## D023 ZrAl3 [I4/mmm], (001) surface
DFT (r2SCAN) results
surface energy per unit area: 1.70 J m⁻²

## Pr2YPt2 [R-3, #148]
DFT (r2SCAN) results
atomic volume: 26.1 Å³/atom

## Pt2B2N [I4/mmm, #139], (100) slab
DFT (PBE) results
surface energy per unit area: 1.14 J m⁻²

## CuAlGeTe4 [I-4, #82]
hybrid DFT (HSE06) results
theoretical lowest direct bandgap: 1.33 eV

## ThGa2 [I41/amd, #141], (110) slab
DFT (PBE) results
surface energy per unit area: 1.22 J m⁻²

## LuSc4N5 [R-3m]
DFT (r2SCAN) results
atomic volume: 11.8 Å³/atom

## germanium in +1.35%-strained Al12Ga36N48
HSE (32% exact exchange) with Kumagai-Oba charge correction results
depth of the (+/−) charge transition level: -0.497 eV
photoionisation energy: 1.27 eV

## ZrO2: monoclinic ZrO2 with 3 O removed, in charge state +1, structure 9c2dfb
PBEsol results
energy change from the start: -0.24 eV